Simulation summary

Calculations on intermetallic Ba6Pt2Zn [P-31m] with r2SCAN yield an atomic volume of 46.9 Å³ per atom.